Computed values

a-In-Zn-O (cation ratio In:Zn = 1:1), O atom (bonded to 3 In at 2.08 to 2.12 Å), defect-free quenched configuration #5; r2SCAN with semicore states (remark: such values missed their lab check; a learned potential made the glass); ¹⁷O quadrupolar coupling constant C_Q 6.25 MHz
amorphous In-Ga oxide (In:Ga = 1:5), O atom (bonded to 3 Ga; 3.99 Å from the defect) at interstitial H (charge -1; as a hydroxyl; nearest metals Ga at 2.4 Å, Ga at 2.6 Å, Ga at 2.7 Å, Ga at 2.7 Å and Ga at 2.8 Å); LAK on r2SCAN geometries (remark: such values missed their lab check; a learned potential made the glass; metals trap two of the electrons, and in HSE06 such forms are almost never as stable as charge +1); ¹⁷O quadrupolar coupling constant C_Q 5.32 MHz